Within rSCAN, fluorite-type SiO2 (remark: doubtful: it includes the strain energy of another functional's geometry) is found to have an energy relative to the C2221 phase of 1283 meV per atom.
Y3TaO7 (yttrium tantalum oxide) (Cmme) was studied in DFT (r2SCAN) (remark: doubtful: it includes the strain energy of another functional's geometry), where its energy relative to the C2221 phase equals 273.6 meV per atom.